Calculated properties

zinc blende SiC, V_C-V_Si, 3C polytype, charge +1, spin 3/2, about C3v symmetry, nucleus: C with 3 Si at 1.84 to 1.85 Å, with the most spin, mean of 3 alike by DD-PBE0 on HSE06 geometries (remark: a state with opposed spins is lower; not HSE06's ground state) → A_iso(¹³C) 33.3 MHz, dipolar part of the ¹³C hyperfine interaction, (A∥ − A_iso)/2 21.1 MHz, net spin within the atom's Voronoi cell 0.752 electrons
diamond (C), point defect F_C, charge +2, spin 1/2, about C3v symmetry, nucleus: C with 4 C at 1.53 to 1.57 Å, 2.31 Å from the atom with the most spin, mean of 3 alike by DD-PBE0 on HSE06 geometries → A_iso(¹³C) 12.9 MHz, dipolar part of the ¹³C hyperfine interaction, (A∥ − A_iso)/2 1.65 MHz, net spin within the atom's Voronoi cell 0.013 electrons